According to HSE06 ΔSCF on r2SCAN geometries, an O atom (neighbours Ga at 1.85 Å (which has 4 O), In at 2.08 Å (5 O), In at 2.31 Å (5 O); 2.19 Å from the defect) at an O vacancy (charge +2; the missing O was bonded to 2 In and 2 Ga; nearest metals In at 2.1 Å, Ga at 2.2 Å, In at 2.2 Å, Ga at 2.5 Å and Ga at 3.7 Å) in a-In-Ga-O (cation ratio In:Ga = 2:1) (remark: not checked against measurements; a learned potential made the glass; without the cell's charged background, about 0.2 eV higher per unit of positive charge) has an O 1s binding energy relative to the average for oxygen in the defect-free film of 0.52 eV.
At the HSE06 ΔSCF level, an O atom (bonded to 2 Si at 1.61 to 1.63 Å with an angle of 147°; 3.1 Å from the defect's centre; 1.0 Å into the Si from the interface) at a Si dangling bond (backed by three Si, a model of the Pb1 centre) with B in place of the Si (charge 0; 1.1 Å into the Si from the interface) in a stack of SiO2-covered Si(001) (remark: atoms' shifts narrowly missed their lab check; one small model of the interface) shows an E_B(O 1s, with defect) − E_B(O 1s, same atom without defect) of -0.16 eV.
According to r2SCAN ΔSCF, La on Al's site next to Y on Al's site in α-Al2O3 [R-3c] (charge 0, atom: O with 2 Al at 1.80 to 1.92 Å, 1 La at 2.15 Å and 1 Y at 2.22 Å, 2.1 Å from the defect) (remark: such values missed their lab check) has an O 1s core-level binding energy shift from the defect-free crystal of -0.96 eV, an initial-state contribution to the O 1s core-level shift relative to the perfect crystal of -0.63 eV and a core-hole screening component of the oxygen 1s XPS chemical shift vs. the defect-free crystal of -0.33 eV.
According to HSE06 ΔSCF, an O atom (bonded to 2 Si at 1.62 to 1.66 Å with an angle of 129°; 5.2 Å from the defect's centre; 0.8 Å into the amorphous SiO2 from the interface) at interstitial H (charge 0; spin moment 1 μB; 0.9 Å into the amorphous SiO2 from the interface) in a stack of SiO2/strained-Si0.75Ge0.25(001) (in-plane lattice constant of Si) (remark: atoms' shifts narrowly missed their lab check; one small model of the interface; the alloy is an ordered stand-in; the mean of any spin-split line) has an E_B(O 1s, with defect) − E_B(O 1s, same atom without defect) of -0.05 eV.
According to r2SCAN ΔSCF, an O atom (neighbours Ga at 1.80 Å (which has 4 O), Zn at 1.91 Å (4 O), Zn at 1.91 Å (4 O); 3.32 Å from the defect) at an O vacancy (charge +2; the missing O was bonded to 1 Ga and 2 Zn; nearest metals Zn at 2.5 Å, Zn at 2.5 Å, Ga at 2.8 Å, Ga at 3.1 Å and Ga at 3.4 Å) in amorphous Ga-Zn oxide (Ga:Zn = 1:1) (remark: not checked against measurements; a learned potential made the glass; includes a lasting rearrangement of the glass; without the cell's charged background, about 0.2 eV higher per unit of positive charge) has an O 1s binding energy relative to the average for oxygen in the defect-free film of -0.28 eV.
According to HSE06 ΔSCF on r2SCAN geometries, an O atom (of a hydroxyl; neighbours Ga at 1.83 Å (which has 4 O), In at 2.19 Å (6 O); H at 0.973 Å; 0.97 Å from the defect) at interstitial H (charge -1; as a hydroxyl; nearest metals Ga at 2.3 Å, In at 2.6 Å, In at 2.8 Å, In at 2.8 Å and Ga at 3.0 Å) in amorphous In-Ga-Zn oxide (In:Ga:Zn = 3:1:2) (remark: a learned potential made the glass; it may ionize in a larger cell; metals trap two of the electrons, and in HSE06 such forms are almost never as stable as charge +1; without the cell's charged background, about 0.2 eV higher per unit of positive charge) has an O 1s binding energy relative to the average for oxygen in the defect-free film of 1.53 eV.
At the CCSD(T) with a fixed core hole on r2SCAN+rVV10 geometries level, an O atom (bonded to N) of gaseous nitrous oxide (N2O) (single molecule in vacuum) shows a ΔE_B(O 1s) relative to O bound to 2 H in H2O(g) of 1.68 eV.
According to PBEsol ΔSCF on r2SCAN+rVV10 geometries, an O atom (in OH; bonded to H, and to 2 W of the surface; donating an H bond to O) of reacted BuPO3H2 (split into C4H10O2P (on W) and OH (on W)) on clean W(110) (surface coverage 0.67 nm⁻²) (remark: not checked against measurements; other products may be lower) has a core-level O 1s binding-energy shift (relative to O bonded to H and P in gaseous BuPO3H2, after adding the adsorbate-free surface's work function) of -3.01 eV.